We ran r2SCAN+rVV10 on Sr2ErNbO6 in No. 12 (no spin) and found that its shear modulus G is 73.6 GPa and its Young's modulus E is 191 GPa.
We ran DFT (PBEsol) on NaBa4Be2Ti2B6O18Cl3 in No. 102 and found that its shear modulus G is 28 GPa and its Young's modulus E is 72 GPa.
We ran r2SCAN meta-GGA on YSc2Ti3B12 in No. 191 (spin-orbit: if heavy) and found that its ρph(300 K) along the best-conducting direction (r2SCAN, SOC-corrected where applicable) is 7.45 micro-ohm cm, its maximum-to-minimum directional resistivity ratio from r2SCAN with any spin-orbit coupling correction is 1.39, its electron-phonon resistivity at 77 K in the Ziman approximation is 0.27 micro-ohm cm, its relative increase in electron-phonon resistivity with temperature at 300 K in r²SCAN (spin-orbit correction included, if any) is 0.542 % per K, its τ_Drude (300 K, r2SCAN, SOC-corrected where applicable) is 22.5 fs and its r2SCAN plasma energy including any spin-orbit correction is 5.14 eV.
When Cs2NaIrF6 in No. 225 is calculated with r2SCAN meta-GGA, the shear modulus G is 22 GPa and the Young's modulus E is 56 GPa.
When the (120) surface of MgBeTe2 in Pna21 is calculated with r2SCAN meta-GGA, the surface energy σ is 0.34 J/m².
We ran r2SCAN+rVV10 on WC-type ZrS and found that its net magnetization is 0.00 Bohr magnetons per atom.
We ran r2SCAN meta-GGA on Tl4HgZn5Te8 in No. 5 and found that its E_f is -0.42 eV atom⁻¹.
When Nd3GeS2 in No. 71 is calculated with r2SCAN, from the optical spectrum, the Drude plasma energy ħω_p is 3.91 eV.
We ran r2SCAN meta-GGA on Cd2HfNbO6 in No. 148 and found that its density ρ is 6.30 g/cm3, its formation energy with respect to competing phases is 70 meV/atom and its energy of cohesion is 5.70 eV atom⁻¹.
We ran r2SCAN meta-GGA on ZrGeSi in No. 63 and found that its volume is 17.5 Å³ per atom.
We ran r2SCAN meta-GGA on MgTaN2 in No. 166 and found that its transparency bandwidth above the lowest plasmon energy is 0.45 eV, its width of the photon-energy range with indefinite permittivity is 1.03 eV, its C*ab is 46, its CIELAB L* is 58, its a* value is 45 and its b* (yellowness/blueness) is 11.
When ZnCoS2 in P-4m2 is calculated with r2SCAN meta-GGA, the κ-weighted median phonon MFP (r2SCAN, BTE, 300 K) is 320.6 nm and the fractional four-phonon contribution to the inverse lifetime of heat-carrying phonons at 300 K from Boltzmann transport theory at the r2SCAN level is 19.2 %.
When Sc3ZrS4 in No. 221 is calculated with r2SCAN meta-GGA, the net magnetization is 0.00 Bohr magnetons per atom.
We ran phonons alone in r2SCAN, at 300 K on NbVB2 in No. 38 and found that its electron MFP at 300 K from r²SCAN is 13.1 nm.
We ran phonons at Γ and the response to a field (r2SCAN+rVV10) on LiAuGa2Te4 in No. 82 and found that its DC dielectric constant specified in the AMSET settings is 12.3 and its effective phonon energy for polar optical scattering is 16 meV.
When CaMg2Sn2 in No. 164 is calculated with r2SCAN+rVV10, from the Fermi surface, the mean plasma energy ħω_p is 4.62 eV.
When Ta2C in No. 58 is calculated with r2SCAN meta-GGA, the density ρ is 15.03 g/cm3, the formation energy with respect to competing phases is 44 meV/atom, the energy of cohesion is 8.45 eV atom⁻¹ and the density of states at the Fermi energy is 0.23 per eV per atom. Experiment gives Ta2C (P-3m1) a density of 14.9 g/cm³ (X-ray density). Experiment gives Ta2C (hexagonal) a cohesive energy of 8.58 eV per atom (atomization energy from thermochemical data at 298 K).
We ran Boltzmann equation in r2SCAN on IrBO3 in No. 176 and found that its relative coherence contribution to the lattice thermal conductivity at 300 K (BTE, r2SCAN) is 0.46 %, its κL,max/κL,min at 300 K (r2SCAN, BTE) is 3.92, its lowest directional κL at 300 K (r2SCAN) is 18.2 W/mK, its mean ratio of phonon line width to phonon frequency at 300 K (DFT-BTE, r2SCAN) is 0.71 % and its mean κ_lat at T = 300 K obtained by solving the phonon Boltzmann equation with r2SCAN force constants is 35.98 W/mK.
When Sr8Zr2Ta19Fe14Co7Sn5Sb16S8 in Imm2 is calculated with r2SCAN meta-GGA, the density ρ is 9.04 g/cm3, the formation energy with respect to competing phases is 36 meV/atom and the energy of cohesion is 5.17 eV atom⁻¹.
When ZnRh2Se4 in No. 227 is calculated with r2SCAN+rVV10, the net magnetization is 0.00 Bohr magnetons per atom.
We ran Boltzmann equation in the hybrid HSE06 on GaN (temperature: 300, grain: 20) and found that its average κL at 300 K (HSE06, BTE) is 235.05 W/mK, its phonon thermal conductivity κph in the direction where it is lowest, from the Boltzmann equation with HSE06 at 300 K is 231.85 W/mK, its κL,max/κL,min at 300 K (HSE06, BTE) is 1.02, its mean ratio of phonon linewidth to phonon frequency at 300 K from the Boltzmann equation with HSE06 force constants is 0.18 %, its off-diagonal share of the lattice thermal conductivity at 300 K in an HSE06 BTE calculation is 0.02 % and its HSE06 mean lattice thermal conductivity κ_lat at 300 K including boundary scattering in 20 nm grains is 21.4 W/mK. Measurements on GaN (P63mc) find a thermal conductivity of 2.3 W/(cm K) (wurtzite).
When FeIrSb5Te in No. 12 (temperature: 300, grain: 50) is calculated with HSE06 hybrid DFT, the four-phonon scattering fraction for heat-carrying phonons at 300 K (BTE, HSE06) is 2.5 %, the phonon MFP at 50% of cumulative κL at 300 K from the HSE06 Boltzmann transport equation is 210.9 nm and the HSE06 lattice thermal conductivity for 50 nm grains normalized to the bulk value at 300 K is 27 %.
When CaTa2O4 in Pbcn is calculated with HSE06 hybrid DFT, the volume is 12.5 Å³ per atom.
When Zn(NH2)Cl in No. 107 is calculated with r2SCAN meta-GGA, the shear modulus G is 6.5 GPa and the Young's modulus E is 16.9 GPa.
We ran r2SCAN meta-GGA on TiGeO4 in No. 65 and found that its shear modulus G is 134 GPa and its Young's modulus E is 338 GPa.
We ran HSE06 hybrid DFT on La4Sn3 in No. 220 and found that its density ρ is 6.37 g/cm3 and its formation energy with respect to competing phases is -16 meV/atom.
We ran optB86b-vdW on InSb2Se in No. 12 and found that its volume is 29.1 Å³ per atom.
We ran r2SCAN+rVV10 on Ga2SbSe2 in No. 166 and found that its shear modulus G is 16 GPa and its Young's modulus E is 40 GPa.
We ran Boltzmann equation in r2SCAN on ZnGaGeN3 in No. 33 and found that its κL,max/κL,min at 300 K (r2SCAN, BTE) is 1.29, its lowest principal lattice thermal conductivity at 300 K from the phonon Boltzmann equation with r2SCAN force constants is 60.44 W/mK, its mean ratio of phonon line width to phonon frequency at 300 K (DFT-BTE, r2SCAN) is 0.52 % and its lattice thermal conductivity (κxx + κyy + κzz)/3 at 300 K in r2SCAN is 69.1 W/mK.
We ran isotropic Eliashberg theory in r2SCAN on Ag3GaAl5 in No. 156 (spin-orbit: if heavy) and found that its superconducting transition temperature from isotropic Eliashberg theory is 0.9 K.
When Ra2Sn (1 1 1) in No. 225 is calculated with r2SCAN meta-GGA, the ionisation energy is 2.06 eV.
We ran r2SCAN meta-GGA on CsB2PO6 in No. 15 and found that its E_f is -2.52 eV atom⁻¹.